Calculated properties

crystal  case  method  remark  result
O_i near the a-ZrO2/a-Al2O3 interface  4.9 Å into the amorphous Al2O3 from interface 1, bonded to 2 Al + 1 O at charge +2, bonded to 4 Al at charge -2  TASK  one site in one model; includes a wider rearrangement of the stack; not converged with the cell's size; the same calculation in HSE06 missed its lab check  effective U for charge state 0 1.69 eV; effective U for charge state -1 -0.19 eV
hydroxylated (-111) surface of monoclinic HfO2 with 2.3 terminal OH/nm² and 2.3 bridging OH/nm²  band of the bend of CH bonded to two C and Ru (mixed with the C-C stretch of CH bonded to two C and Ru; the 3rd highest in wavenumber of 4 such; 3 modes per cell) at the reacting site after the step O-H* + Ru(EtCp)(dmpd) → O-Ru(EtCp)* + Hdmpd (dmpd = 2,4-dimethylpentadienyl), 1.3 nm² cell  r2SCAN+rVV10  such values missed their lab check in r2SCAN+rVV10; the product may have lower forms  intensity-weighted harmonic frequency ΣI_iω_i/ΣI_i 1032 cm^-1
indium gallium oxide (amorphous, 2 In per 1 Ga)  In atom (bonded to 6 O; 3.13 Å from the defect) at an O vacancy (charge 0; the missing O was bonded to 2 In and 1 Ga; nearest metals Ga at 1.6 Å, In at 2.0 Å, In at 2.6 Å, In at 3.1 Å and In at 3.4 Å)  LAK on r2SCAN geometries  such values missed their lab check, which had only other elements; a learned potential made the glass  ¹¹⁵In C_Q 256 MHz
the third transition state in the aqueous cleavage of the Ti-O bond of Ti(OSiH3)2(OH)-OSiH3 (a cluster model of a silicate of Ti) by F⁻  3 further explicit waters, etchant at 1 mol/L, a path on which the metal first binds the new group; at this point: Ti-O breaks  ωB97M-V/SMD//B3LYP-D4  the vibrations don't confirm a saddle  intrinsic atomic orbital partial charge on the central titanium atom 1.46 e; IAO charge q(O) of the leaving atom -0.91 e